Calculations on GeC [#156] with r²SCAN+D3(BJ) yield an ε(0) of 10.5.

With PBEsol, we obtain for ordered Ge0.25Si0.75O2 [#65] an ε(0) of 11.5.

With PBE, we obtain for ordered Na0.75Li0.25Cl [#215] an ε(0) of 4.1.

Calculations on ordered AlP0.25Sb0.5As0.25 [#6] with PBEsol (remark: doubtful) yield an ε(0) of 12.6.